First-principles data

With PBE, we obtain for substitutional phosphorus on the carbon site (site 3 of 4) in Si2CGe in P3m1 (1 in 12) a ΔE_sub of -0.6 eV.